DFT results

[PBEsol] CsErSe2 (R-3m), fixed CsErS2 cell: theoretical band gap = 0.00 eV
[HSE06] Ag2CdGeS3Te (Pm): ΔE relative to the Cm configuration = 1.237 meV per atom
[HSE12s] hexagonal Mn3Ga: near-Fermi-level density of states (DOS, window half-width ≈ 0.2 eV) = 0.267 states/eV per atom, spin polarization near the Fermi level = -14.25 %, largest single-site spin moment (m_max) = 4.534 μB [experiment: ordered moment = 2.4 μB (D0_19, for Mn)]
[r²SCAN+D4] BaAlAsPO8 (P3m1), +1.8% shear deformation between [1-100] and [0001]: near-Fermi-level density of states (DOS, window half-width ≈ 0.4 eV) = 0.527 states/eV per atom
[rVV10] 1T-platinum disulphide, +2.25% shear deformation between [11-20] and [0001] (remark: doubtful): average electron effective mass = 0.26 m_0
[SCAN+rVV10] cesium tetrafluoroantimonate (C2), fixed CsAsF4 cell: average electron effective mass = 1.20 m_0
[rev-vdW-DF2] Li2RhGa (F-43m), +2.4% biaxial strain parallel to (001) (remark: without LO-TO splitting): maximum zone-center phonon frequency (no LO-TO splitting) = 428 1/cm
[HSE06+D3(BJ)] C8H6Te2 (P21/c): theoretical lowest direct band-gap energy E_dir = 2.632 eV, reciprocal of the direction-averaged inverse hole effective mass = 1.005 m_0, VRH shear modulus G = 5.84 GPa, polycrystalline Young's modulus (Hill) = 14.96 GPa, Poisson's ratio (Voigt–Reuss–Hill average) = 0.280
[PET-OMAD-S (machine-learned potential)] lithium niobite (LiNbO2), uniaxial strain ε = +3% along [1-100]: energy difference ΔE with respect to the unstrained lattice = 10.00 meV per atom, uniaxial tensile stress (negative in compression) = 10.88 GPa
[HSE06] RhNiSi3Ge (Pm): theoretical band gap = 0.00 eV
[WC] Na3TeF (Pm-3m), +0.5% biaxial strain in the (001) plane (remark: doubtful): reciprocal of the direction-averaged inverse hole effective mass = 0.787 m_0
[r2SCAN] Pd3Ag2 (P4/mmm), +2% biaxial strain in the (001) plane: mean in-plane normal stress in the tension-positive convention = 1.704 GPa